DFT results

Calculations on the band of the Ge-H stretch of GeH bonded to Ge and two Si (one mode per cell) at the reacting site after the step SiH4(g) → SiH3* + H* (at two bonded surface atoms (bare Ge and bare Ge)) on Si(110) covered with hydrogen except at the reacting site (in-plane cell area of 1.3 nm²) with r²SCAN+rVV10 (remark: the product may have lower forms) yield a mean bond distance of the stretching bonds of 1.542 Å and a bond-projected interatomic force constant in Cartesian coordinates of 14.8 eV/Å².
With GGA-PBEsol, we obtain for the band of the Si-O stretch of OH bonded to Hf and Si (mixed with the motion of the slab's own bonds; one mode per cell) at the reacting site after the step O-H* + HfCl4 → O-HfCl3* + HCl on α-cristobalite SiO$_2$(101) with a single-silanol density of 4.9 nm⁻² (in-plane cell area of 1.6 nm²) (remark: the product may have lower forms) a mean bond distance of the stretching bonds of 1.685 Å.